Computed values

Compound  Symmetry  System  Theory  Result
Sc3BO6  Cmc21  -  r²SCAN+rVV10  bulk modulus B_0 184 GPa
LiCoSiO4  Imma  -  r²SCAN+U  shear modulus μ 116 GPa; Young modulus 288 GPa
ordered Ta0.5Nb0.5C  R-3m, rhombohedral  -  linear response in r²SCAN  EPC constant λ 0.92
CoYCsS3  Cmcm, orthorhombic  -  r²SCAN+rVV10  V/N 26.4 Å³/atom
Ba7Bi8O24  Pm-3m  -  r²SCAN, for the best-conducting or the mean polarisation  lowest plasmon energy (best-conducting or mean polarization) 1.78 eV
Al2Co4MnHf  P4/mmm, tetragonal  -  r²SCAN  formation energy -0.44 eV/atom
Sc3Se3S  I4132  wavelength: 1000, thickness: 10  r²SCAN  lowest plasma energy ħω_p over all polarisations 2.76 eV; ratio of the second-largest to the largest principal plasma energy 1; optical transmission window width above the lowest-energy plasmon 0.00 eV; spectral reflectance at 1000 nm 9 %; negative of the ratio of the real to the imaginary part of the permittivity at 1000 nm 0.00; L* value 62
ZrCaO2  P63/mmc, hexagonal  temperature: 300  r²SCAN  phonon thermal conductivity κ_ph in the direction where it is highest, from the Boltzmann equation with r2SCAN at 300 K 31.73 W/m·K; mean κ_lat at 300 K with no phonon–isotope scattering (r2SCAN phonon BTE) 29.61 W/m·K; four-phonon contribution to the total scattering rate of heat-carrying phonons at 300 K (BTE, r2SCAN) 2.7 %; phonon mean free path at which the normalized cumulative κ_L reaches 0.5 (BTE with r2SCAN, T = 300 K) 58.8 nm; κ_L along a at 300 K (BTE, r2SCAN) 31.73 W/m·K; κ_ph(300 K) parallel to b from the Peierls–Boltzmann equation at the r²SCAN level 31.73 W/m·K
ZnBe2Te3  Cmc21  -  r²SCAN, quasi-harmonic to first order  mean linear thermal expansion coefficient at 300 K from r2SCAN 9.0 10⁻⁶/K; average linear thermal expansion coefficient from 300 to 1000 K calculated with r2SCAN 10.2 10⁻⁶/K; Grüneisen γ (300 K, r²SCAN) 0.99; constant-volume thermal pressure coefficient at 300 K from the r2SCAN functional 1.46 MPa/K
Nb2Ta2SrO6  P4/mmm, tetragonal  -  r²SCAN  net magnetic moment μ 0.00 μB/atom
ScBiGeTe4  Pnma, orthorhombic  -  r²SCAN  ρ 5.89 g/cc; energy relative to competing phases 66 meV per atom; cohesive energy E_c 3.32 eV/atom
GaAg2Rb2CsSeS3  P21/c, monoclinic  temperature: 300  Boltzmann equation in PET-MAD, on a structure that the potential relaxed and DFT didn't  Tr(κ_L)/3 at 300 K (BTE, ML interatomic potential) 0.27 W/m·K; maximum directional lattice thermal conductivity κ_lat at T = 300 K (BTE with MLIP force constants) 0.30 W/m·K; lattice contribution to the thermal conductivity at 300 K, minimized over direction (Boltzmann equation, ML interatomic potential) 0.21 W/m·K; highest-to-lowest directional ratio of lattice thermal conductivity κ_l at 300 K obtained by solving the BTE with a machine learning potential (MLP) 1.44; average lattice thermal conductivity without isotope scattering at 300 K from the Boltzmann transport equation with a machine-learned interatomic potential 0.27 W/m·K; average fractional linewidth Γ/ω at T = 300 K from the phonon BTE with an ML potential 5.31 %
Zn2HgS3  Imm2, orthorhombic  -  HSE06  net magnetic moment μ 0.00 μB/atom
Pd2TeSe2  R-3m, rhombohedral  spin-orbit: if heavy  the bands' velocities (r²SCAN, with PBEsol's spin-orbit correction)  unscreened plasma frequency (r2SCAN, spin-orbit corrected where applicable) 3.73 eV
HP-bismuth oxide  -  (10-10) slab  r²SCAN+rVV10  ionization energy 5.55 eV
Au4Ag4Li  I4/mmm, tetragonal  -  r²SCAN  ρ 13.33 g/cc; cohesive energy E_c 3.15 eV/atom; electronic DOS g(E_F) 0.229 per eV per atom
α-SnSe  Pnma  -  AMSET without the carriers' screening of phonons (r²SCAN's bands fitted to HSE06's, with spin-orbit coupling)  polar optical phonon (POP) fraction of intrinsic electron scattering at 600 K 96 %; AMSET power factor at 600 K and optimal electron doping along the most favourable axis 60.1 μW/(cm K²); electrical conductivity at an electron concentration of 10¹⁹ cm⁻³ and 600 K (AMSET) 139 S/cm; μ_e (n = 10¹⁹ cm⁻³, 600 K, AMSET) 87 cm² V⁻¹ s⁻¹
Tc2Y  Pbcm, orthorhombic  -  r²SCAN  formation energy -0.18 eV/atom
SnHg2SiP4  I-4, tetragonal  -  HSE06 with spin-orbit coupling where it matters, over all directions  electron effective mass m* 0.09 m_e
ordered Sc0.2Al0.8N  Cmc21, orthorhombic  non-spin-polarized  r²SCAN  ρ 3.34 g/cc; cohesive energy E_c 5.89 eV/atom
Ba8Bi10O27  R-3  -  r²SCAN  formation energy -1.84 eV/atom
BiAgO2  P21/m, monoclinic  -  r²SCAN  electronic dielectric permittivity ε_el (r2SCAN meta-GGA) 5.71
Ga5Se8  F-43m, cubic  -  r²SCAN+rVV10  V/N 22.3 Å³/atom
Ti2Ca3O7  Pnma, orthorhombic  -  r²SCAN  electronic contribution to the dielectric constant 4.89; min ω_opt(Γ) 67 cm-1; maximum phonon frequency ω_max at Γ (with NAC) 809 cm-1; mean polar phonon frequency 133 cm-1